DFT results

When an O atom (bonded to 1 In and 2 Ga; 2.61 Å from the defect) at interstitial H (charge +1; as a hydroxyl; nearest metals Ga at 2.4 Å, Zn at 2.5 Å, Ga at 3.2 Å, Ga at 3.3 Å and In at 3.4 Å) in a-InGaZnO4 obtained at a quenching rate of 270 K ps⁻¹ is calculated with r2SCAN meta-GGA (remark: not checked against measurements; a learned potential made the glass; without the cell's charged background, about 0.2 eV higher per unit of positive charge; with the core hole its sign may differ), the initial-state oxygen 1s core-electron binding energy minus its mean value in the film without defects is 0.11 eV and the ΔEB(O 1s, initial state) with respect to the same site in the defect-free cell is -0.30 eV.

When an O atom (bonded to 1 In and 2 Ga; 3.75 Å from the defect) at an O vacancy holding one H (charge -1; as H on metal; the missing O was bonded to 1 In, 1 Ga and 1 Zn; nearest metals Ga at 1.5 Å, In at 1.8 Å, Zn at 2.3 Å, In at 3.4 Å and Ga at 3.6 Å) in amorphous InGaZnO_x (In/Ga/Zn molar ratio 1/4/1) is calculated with r2SCAN meta-GGA (remark: not checked against measurements; a learned potential made the glass; metals trap two of the electrons, and in HSE06 such forms are almost never as stable as charge +1; without the cell's charged background, about 0.2 eV higher per unit of positive charge; with the core hole its sign may differ), the initial-state oxygen 1s core-electron binding energy minus its mean value in the film without defects is 0.10 eV and the ΔEB(O 1s, initial state) with respect to the same site in the defect-free cell is -0.36 eV.

We ran r2SCAN meta-GGA on an O atom (bonded to 1 In and 4 Zn; to 1 In and 3 Zn without the defect; 2.85 Å from the defect) at an O vacancy (charge +2; the missing O was bonded to 1 In and 3 Zn; nearest metals Zn at 1.9 Å, Zn at 2.3 Å, In at 2.3 Å, Zn at 2.6 Å and Zn at 2.9 Å) in amorphous indium zinc oxide with an atomic In:Zn ratio of 1:2 (remark: not checked against measurements; a learned potential made the glass; without the cell's charged background, about 0.2 eV higher per unit of positive charge; with the core hole its sign may differ) and found that its initial-state oxygen 1s core-electron binding energy minus its mean value in the film without defects is -0.39 eV and its ΔEB(O 1s, initial state) with respect to the same site in the defect-free cell is 0.08 eV.

We ran r2SCAN meta-GGA on an O atom (bonded to 1 In and 2 Ga; 3.43 Å from the defect) at interstitial H (charge -1; as H on metal; nearest metals Ga at 1.8 Å, In at 2.0 Å, In at 2.1 Å, Ga at 3.0 Å and Ga at 3.6 Å) in amorphous indium gallium oxide with an atomic In:Ga ratio of 1:2 (remark: not checked against measurements; a learned potential made the glass; usually not the lowest form at this charge; without the cell's charged background, about 0.2 eV higher per unit of positive charge; with the core hole its sign may differ) and found that its initial-state oxygen 1s core-electron binding energy minus its mean value in the film without defects is -0.06 eV and its ΔEB(O 1s, initial state) with respect to the same site in the defect-free cell is -0.01 eV.

We ran r2SCAN meta-GGA on an O atom (bonded to 3 In and 1 Zn; 2.85 Å from the defect) at interstitial H (charge -1; as a hydroxyl; nearest metals In at 2.4 Å, Zn at 2.5 Å, In at 2.7 Å, In at 2.9 Å and In at 2.9 Å) in amorphous indium zinc oxide with an atomic In:Zn ratio of 5:1 (remark: not checked against measurements; a learned potential made the glass; it may ionize in a larger cell; metals trap two of the electrons, and in HSE06 such forms are almost never as stable as charge +1; without the cell's charged background, about 0.2 eV higher per unit of positive charge; with the core hole its sign may differ) and found that its initial-state oxygen 1s core-electron binding energy minus its mean value in the film without defects is 0.00 eV and its ΔEB(O 1s, initial state) with respect to the same site in the defect-free cell is -0.21 eV.

When an O atom (bonded to 3 Ga; 3.62 Å from the defect) at an O vacancy holding one H (charge +1; as H on metal; the missing O was bonded to 1 In and 2 Ga; nearest metals Ga at 1.6 Å, Ga at 2.0 Å, In at 2.5 Å, Ga at 3.3 Å and Ga at 3.6 Å) in amorphous indium gallium oxide with an atomic In:Ga ratio of 1:5 is calculated with r2SCAN meta-GGA (remark: not checked against measurements; a learned potential made the glass; without the cell's charged background, about 0.2 eV higher per unit of positive charge; with the core hole its sign may differ), the initial-state oxygen 1s core-electron binding energy minus its mean value in the film without defects is 0.35 eV and the ΔEB(O 1s, initial state) with respect to the same site in the defect-free cell is 0.07 eV.

We ran r2SCAN meta-GGA on an O atom (bonded to 3 In and 1 Ga; 2.82 Å from the defect) at interstitial H (charge -1; as H on metal; nearest metals In at 1.9 Å, In at 1.9 Å, Ga at 2.6 Å, In at 3.2 Å and Ga at 3.3 Å) in amorphous indium gallium oxide with an atomic In:Ga ratio of 2:1 (remark: not checked against measurements; a learned potential made the glass; usually not the lowest form at this charge; includes a lasting rearrangement of the glass; without the cell's charged background, about 0.2 eV higher per unit of positive charge; with the core hole its sign may differ) and found that its initial-state oxygen 1s core-electron binding energy minus its mean value in the film without defects is 0.21 eV and its ΔEB(O 1s, initial state) with respect to the same site in the defect-free cell is 0.05 eV.

When an O atom (bonded to 4 Zn; 3.80 Å from the defect) at an O vacancy (charge +2; the missing O was bonded to 1 Ga and 3 Zn; nearest metals Zn at 2.0 Å, Zn at 2.1 Å, Zn at 2.1 Å, Ga at 2.5 Å and Zn at 3.2 Å) in amorphous InGaZnO_x (In/Ga/Zn molar ratio 1/3/6) is calculated with r2SCAN meta-GGA (remark: not checked against measurements; a learned potential made the glass; without the cell's charged background, about 0.2 eV higher per unit of positive charge; with the core hole its sign may differ), the initial-state oxygen 1s core-electron binding energy minus its mean value in the film without defects is -0.04 eV and the ΔEB(O 1s, initial state) with respect to the same site in the defect-free cell is -0.25 eV.

We ran r2SCAN meta-GGA on an O atom (bonded to 3 Ga; 2.59 Å from the defect) at an O vacancy holding one H (charge +1; as H on metal; the missing O was bonded to 2 In and 2 Ga; nearest metals In at 2.1 Å, Ga at 2.2 Å, Ga at 2.4 Å, In at 2.5 Å and Zn at 2.9 Å) in amorphous In-Ga-Zn oxide (In:Ga:Zn = 2:3:1) (remark: not checked against measurements; a learned potential made the glass; without the cell's charged background, about 0.2 eV higher per unit of positive charge; with the core hole its sign may differ) and found that its initial-state oxygen 1s core-electron binding energy minus its mean value in the film without defects is 0.28 eV and its ΔEB(O 1s, initial state) with respect to the same site in the defect-free cell is 0.12 eV.

We ran r2SCAN meta-GGA on an O atom (bonded to 2 Ga and 1 Zn; 3.13 Å from the defect) at interstitial H (charge -1; as a hydroxyl; nearest metals Ga at 2.4 Å, Zn at 2.5 Å, Zn at 3.1 Å, Ga at 3.1 Å and Zn at 3.2 Å) in amorphous gallium zinc oxide with an atomic Ga:Zn ratio of 2:1 (remark: not checked against measurements; a learned potential made the glass; it may ionize in a larger cell; metals trap two of the electrons; without the cell's charged background, about 0.2 eV higher per unit of positive charge; with the core hole its sign may differ) and found that its initial-state oxygen 1s core-electron binding energy minus its mean value in the film without defects is -0.16 eV and its ΔEB(O 1s, initial state) with respect to the same site in the defect-free cell is 0.28 eV.

When an O atom (neighbours In at 2.09 Å (which has 5 O), In at 2.15 Å (6 O), In at 2.15 Å (6 O); 3.99 Å from the defect) at interstitial H (charge -1; as H on metal; nearest metals Ga at 1.6 Å, Ga at 2.9 Å, In at 2.9 Å, In at 3.0 Å and Ga at 3.2 Å) in amorphous indium gallium oxide with an atomic In:Ga ratio of 3:1 is calculated with r2SCAN meta-GGA (remark: not checked against measurements; a learned potential made the glass; usually not the lowest form at this charge; without the cell's charged background, about 0.2 eV higher per unit of positive charge; with the core hole its sign may differ), the initial-state oxygen 1s core-electron binding energy minus its mean value in the film without defects is -0.36 eV and the ΔEB(O 1s, initial state) with respect to the same site in the defect-free cell is -0.70 eV.

We ran r2SCAN meta-GGA on an O atom (bonded to 3 In and 1 Zn; 3.51 Å from the defect) at interstitial H (charge +1; as a hydroxyl; nearest metals Zn at 2.4 Å, In at 2.5 Å, Zn at 2.5 Å, In at 2.9 Å and Zn at 3.1 Å) in amorphous indium zinc oxide with an atomic In:Zn ratio of 2:1 (remark: not checked against measurements; a learned potential made the glass; without the cell's charged background, about 0.2 eV higher per unit of positive charge; with the core hole its sign may differ) and found that its initial-state oxygen 1s core-electron binding energy minus its mean value in the film without defects is -0.07 eV and its ΔEB(O 1s, initial state) with respect to the same site in the defect-free cell is 0.32 eV.

When an O atom (bonded to 1 In and 2 Ga; 3.71 Å from the defect) at interstitial H (charge -1; as a hydroxyl; nearest metals In at 2.4 Å, Ga at 2.6 Å, In at 2.8 Å, Ga at 3.1 Å and Ga at 3.3 Å) in amorphous indium gallium oxide with an atomic In:Ga ratio of 1:1 is calculated with r2SCAN meta-GGA (remark: not checked against measurements; a learned potential made the glass; metals trap two of the electrons, and in HSE06 such forms are almost never as stable as charge +1; without the cell's charged background, about 0.2 eV higher per unit of positive charge; with the core hole its sign may differ), the initial-state oxygen 1s core-electron binding energy minus its mean value in the film without defects is 0.13 eV and the ΔEB(O 1s, initial state) with respect to the same site in the defect-free cell is 0.29 eV.

When an O atom (bonded to 3 In and 1 Zn; 2.72 Å from the defect) at an O vacancy (charge +2; the missing O was bonded to 2 In and 2 Zn; nearest metals In at 2.3 Å, In at 2.6 Å, Zn at 2.7 Å, Zn at 3.0 Å and Zn at 3.1 Å) in amorphous InGaZnO_x (In/Ga/Zn molar ratio 2/1/3) is calculated with r2SCAN meta-GGA (remark: not checked against measurements; a learned potential made the glass; without the cell's charged background, about 0.2 eV higher per unit of positive charge; with the core hole its sign may differ), the initial-state oxygen 1s core-electron binding energy minus its mean value in the film without defects is -0.11 eV and the ΔEB(O 1s, initial state) with respect to the same site in the defect-free cell is 0.05 eV.

When an O atom (bonded to 4 Ga; 3.73 Å from the defect) at interstitial H (charge -1; as H on metal; nearest metals Ga at 1.7 Å, Zn at 1.7 Å, Ga at 3.0 Å, Ga at 3.1 Å and Ga at 3.2 Å) in amorphous Ga-Zn oxide (Ga:Zn = 5:1) is calculated with r2SCAN meta-GGA (remark: not checked against measurements; a learned potential made the glass; usually not the lowest form at this charge; includes a lasting rearrangement of the glass; without the cell's charged background, about 0.2 eV higher per unit of positive charge; with the core hole its sign may differ), the initial-state oxygen 1s core-electron binding energy minus its mean value in the film without defects is 0.66 eV and the ΔEB(O 1s, initial state) with respect to the same site in the defect-free cell is -0.25 eV.

We ran r2SCAN meta-GGA on an O atom (bonded to 3 Ga; 3.03 Å from the defect) at an O vacancy holding one H (charge +1; as H on metal; the missing O was bonded to 3 Ga; nearest metals Ga at 1.9 Å, Ga at 2.0 Å, Ga at 2.4 Å, Ga at 2.8 Å and Ga at 3.6 Å) in amorphous Ga2O3 (remark: not checked against measurements; a learned potential made the glass; without the cell's charged background, about 0.2 eV higher per unit of positive charge; with the core hole its sign may differ) and found that its initial-state oxygen 1s core-electron binding energy minus its mean value in the film without defects is 0.53 eV and its ΔEB(O 1s, initial state) with respect to the same site in the defect-free cell is 0.06 eV.